Simulation summary

tetragonal Co1 Hf1 Pd2 (space group P4/mmm)
functional: DFT-r2SCAN
Co NQCC (absolute value): 7.42 MHz
highest-frequency Co NQR line: 1.59 MHz
electric field gradient V_zz at Pd: -5.88 ×10²¹ V/m²
palladium electric field gradient (EFG) asymmetry parameter: 0.10
Pd NQCC (absolute value): 93.8 MHz
highest-frequency Pd NQR line: 28.1 MHz

RhZnIn (space group P-62m)
functional: DFT-r2SCAN
In NQCC (absolute value): 111 MHz
highest-frequency In NQR line: 18.1 MHz